Calculations on the gas-phase abstraction Al(C2H5)3 + NH2 → Al(CH3CH)(C2H5)2 + NH3 with ωB97X-D3(BJ) yield an Al Hirshfeld charge (first product) of 0.53 e, a length of the new nitrogen–hydrogen bond in the second reaction product of 1.01 Å, a second-product Mayer bond order for the newly created N–H bond of 1.00 and a N Hirshfeld charge (product 2) of -0.33 e.